DFT results

At the r2SCAN+rVV10 level, the band of the twist of BH2 bonded to two Si (mixed with the wag of H bonded to B and Si; one mode per cell) at the reacting site after the step B2H6(g) → BH3* + BH3(g) (at the two atoms of one dimer (bare Si and bare Si)) on otherwise H-passivated Si(001)-(2×1) surface (2.4 nm² cell) (remark: not checked against measurements; this method's intensities are noisy on Si and Ge, and weak ones by twofold or more; the product may have lower forms) shows an infrared intensity I_⊥ (per cell, field perpendicular to the surface plane) of 0.1 km/mol.